r2SCAN meta-GGA gives AmCm4O10 (R-3m) an unsigned on-site spin magnetic moment (Am, w/ SOC) of 4.17 Bohr magnetons, a Cm-site μ_spin magnitude (incl. SO coupling) of 5.75 Bohr magnetons, an unsigned on-site spin magnetic moment (O, w/ SOC) of 0.15 Bohr magnetons and a net spin magnetic moment including spin–orbit interaction of 28.12 μB per formula unit.

r2SCAN+rVV10 predicts that Cs6AlAs3 (P21/m) has an effective mass mn* for electrons 18° away from [101] of 0.28 m_e, an effective mass mn* for electrons 9° away from [10−1] of 0.34 m_e and a me* along b of 0.59 m_e.

r2SCAN meta-GGA gives Ta3B2P (P63/mmc, no. 194) (remark: metallic, and in good metals electrons carry most of the heat) a Pugh's ductility index (B/G) of 1.48, a speed of longitudinal sound waves of 6.07 km/s, a transverse speed of sound of 3.62 km/s, a mean sound speed of 4.01 km/s, a Debye temp. of 503 K and a theoretical minimum κL of 1.3 W m-1 K-1.

r2SCAN+rVV10 predicts that C4H12N2NiO6S2 (P21/c) has an electric field gradient Vzz at N of -6.23 ×10²¹ V/m², a N quadrupolar asymmetry parameter ηQ of 0.39, a magnitude of the N quadrupole coupling constant of 3.08 MHz, a max. NQR freq. (N) of 2.61 MHz, an electric field gradient Vzz at Ni of -10.5 ×10²¹ V/m² and a Ni quadrupolar asymmetry parameter ηQ of 0.07.

r2SCAN+rVV10 gives CdAgCl4 (P21/c, no. 14) a 4d orbital population per Ag atom (occupied states) of 9.5, a centroid of the occupied Ag 4d PDOS (E_VBM = 0) of -3.19 eV, a 4d orbital population per Cd atom (occupied states) of 10, a centroid of the occupied Cd 4d PDOS (E_VBM = 0) of -7.28 eV, a 3p orbital population per Cl atom (occupied states) of 5.5 and a centroid of the occupied Cl 3p PDOS (E_VBM = 0) of -2.35 eV.

r2SCAN meta-GGA gives PdNiMg4La2 (Amm2, no. 38) a ΔHf of -0.37 eV/atom.

r2SCAN meta-GGA predicts that BaCuInP2 (C2/m) has a 5p orbital population per In atom (occupied states) of 1.9, a 3p orbital population per P atom (occupied states) of 4.3 and a centroid of the occupied P 3p PDOS (E_VBM = 0) of -3.11 eV.

r2SCAN meta-GGA predicts that ScCo4Cu (F-43m) has a volume of 12.7 Å^3/atom.

r2SCAN meta-GGA predicts that RuFeYGe2 (I-4m2, no. 119) has a volume of 17.1 Å^3/atom.

r2SCAN meta-GGA gives AlNi6Nb (P4/mmm, no. 123) a ΔHf of -0.37 eV/atom.

r2SCAN meta-GGA gives Al4TaZr (F-43m, no. 216) a ΔHf of -0.41 eV/atom.

r2SCAN+U predicts that BaFe3(PO4)3 (Imma) has a 5p orbital population per Ba atom (occupied states) of 5.9, a centroid of the occupied Ba 5p PDOS (E_VBM = 0) of -11.97 eV, a 3d orbital population per Fe atom (occupied states) of 6.0, a centroid of the occupied Fe 3d PDOS (E_VBM = 0) of -4.65 eV, a 3p orbital population per P atom (occupied states) of 1.0 and a centroid of the occupied P 3p PDOS (E_VBM = 0) of -6.86 eV.